Computed values

compound  symmetry  theory  formation energy per atom [eV per atom]
Al₂O₆ScY  Pmn2₁, No. 31  r2SCAN meta-GGA  -3.60
Cs₂I₆U  Fm3̄m, No. 225  r2SCAN meta-GGA  -1.63